First-principles data

crystal; space group; case; functional; remark; calculated lowest direct bandgap [eV]; experimental value
TiSSe; -; two-dimensional (2D) nanosheet; HSEsol; -; 1.640; -
4H-silicon carbide; -; -; HSE; -; 4.407; SiC (3C, F-43m): smallest direct gap = 6.0 eV (298 K)
Ga3TeSeS; -; two-dimensional (2D) nanosheet; LDA; -; 1.720; -
Cs3CuS; P6_3/mmc; using the Cs3AgS cell parameters; GGA-PBE; -; 1.779; -
SrPbTi2O6; P4/mmm; (001)-plane biaxial strain: +1%; r²SCAN+rVV10; -; 2.377; -
ordered Al0.5Ga0.5P0.5As0.5; Pmm2; -; PBE0@PBE; -; 2.754; -
zinc blende ZnSe; F-43m; -; GGA-PBE; -; 1.374; band gap = 2.67 eV (zincblende)
Sr2SnZrS2O4; I4/m; -; GGA-PBE; -; 2.957; -
GeC7; P-43m; (001)-plane biaxial strain: +1%; GFN1-xTB (tight binding); -; 4.144; -
ScB2N3; C2/m; on the lattice of AlB2N3; rev-vdW-DF2; doubtful: the cells may differ in a second way, such as a distortion that only some of them made, so their differences needn't come from the stated change; 1.456; -
GeBi3SbTe7; P3m1; biaxially strained by +2.4% in the (0001) plane, cell otherwise fixed; GLLB-SC; -; 0.925; -
scandium fluoride; R-3c; -; PBE0; -; 9.431; -
ordered CuIn0.5Ga0.5O2; P-3m1; -; GGA-PBEsol; -; 0.729; -
ordered In0.5Ga0.5Se; R3m; using the InGaS2 cell parameters; LDA (VWN); -; 0.752; -
LuAlS3; C2/m; -; PBE0@PBE; -; 3.616; -
Sr2H2ClBr; P4mm; pressure: 4 GPa; GW (G0W0@LDA); -; 5.598; -
SnGeSe2; Pmc21; -2% uniaxial strain along [100]; GLLB-SC; -; 1.472; -
GeSb2S4; R3m; -; optB88-vdW; -; 0.255; -
HfSiC2; R3m; -; PBE0; -; 2.773; -
ordered In0.5Al0.5N; Cm; uniaxial [100] strain of +1.5%; RPBE; -; 1.078; In0.5Al0.5N (alloy, wurtzite, P63mc): optical gap = 2.56 eV (film, sputtered on sapphire, degenerate n-type 10^20-10^21 cm-3, Burstein-Moss shifted)
ordered LaTa0.5Nb0.5O4; C2; -; LAK; -; 4.563; -
ordered K0.5Li0.5TaO3; R3; (0001)-plane biaxial strain: +2.4%; HSE06@PBE; -; 4.473; -
ordered Al1.75Ga0.25NP; Pm; [010]–[001] shear strain: +1.5%; HSE; doubtful: the step to a band edge, which was taken from another method's bands, may not hold here; 0.427; -
AlBN2; P-3m1; at 2 GPa; PBE0@PBE; -; 3.949; -